First-principles data

DFT-r2SCAN run on F-decorated O vacancy near the interface of amorphous HfO2 on amorphous InGa3Zn2O8, 1.0 angstroms inside the HfO2 (amorphous) from interface 1 (remark: one site in one model; includes a wider rearrangement of the stack; a lower structure may be missing; not checked against measurements) finished: energy change on passivation, atoms exchanged with F2 molecules, Fermi level at midgap of amorphous InGa3Zn2O8 (negative if exothermic) = -3.24 eV, energy change on passivation from HF, evolving 1/2 H2, with the Fermi level at midgap of amorphous InGa3Zn2O8 (exothermic < 0) = -0.42 eV
DFT-HSE06 run on F-decorated O vacancy near the interface of amorphous SiO2 on amorphous InGaZnO4, 3.3 angstroms inside the InGaZnO4 (amorphous) from interface 1 (remark: one site in one model; includes a wider rearrangement of the stack; a lower structure may be missing; not checked against measurements) finished: energy change on passivation, atoms exchanged with F2 molecules, Fermi level at midgap of amorphous InGaZnO4 (negative if exothermic) = -2.61 eV, energy change on passivation from HF, evolving 1/2 H2, with the Fermi level at midgap of amorphous InGaZnO4 (exothermic < 0) = 0.29 eV